Simulation summary

## Pt3Se4Te2, sheet
AM05 results
average DOS within approximately ±0.2 eV of the Fermi level: 0.256 states/eV per atom

## NaYBi in I4/mmm, biaxially strained by -1.5% in the (001) plane
GGA-PBE results
average DOS within approximately ±0.2 eV of the Fermi level: 0.461 states/eV per atom
E(ε) − E(0): 4.741 meV per atom
mean in-plane stress (negative in compression): -1.677 GPa